DFT results

| crystal | space group | method | slope of ln(magnetic moment) vs. ln(volume) | bulk modulus (K) [GPa] |
|---|---|---|---|---|
| Sr3Ru(CN)3 | No. 176 | DFT-r2SCAN | 0.26 | 62.0 |